First-principles data

- c-HfO2 (111) slab in vacuum (Fm-3m, 5 cation layers), at +1.5% biaxial strain, bare, held to its symmetry: r2SCAN+rVV10 (remark: not checked against measurements) parent-crystal energy at the film's strain, referenced to the bulk monoclinic P21/c phase at zero strain 217.9 meV per cation
- freestanding (111)-oriented Hf0.5Zr0.5O2 thin film 5 cation layers thick, cut from the ferroelectric orthorhombic Pca2_1 phase, polar axis c, Hf and Zr in alternate planes, at -3% biaxial strain, bare, faces named by its polarization as cut: one-shot HSE06 on r2SCAN+rVV10 orbitals and geometries (remark: not checked against measurements) parent-crystal energy at the film's strain, referenced to the bulk monoclinic P21/c phase at zero strain 147.9 meV per cation